DFT results

MgNa2SnS4 (space group I-4) / PBEsol / static permittivity 7.9
Ti2N2S (space group Cmc21), -2% uniaxial strain along [001] / r²SCAN / static permittivity 14.2
stishovite (SiO2) (space group #136) / PBEsol / static permittivity 10.6; vs lab value: SiO2 (amorphous, fused quartz): static permittivity = 3.9 (at 1 MHz)
Cu2CdSiS2Se2 (space group #5) / PBEsol (remark: doubtful) / static permittivity 11.8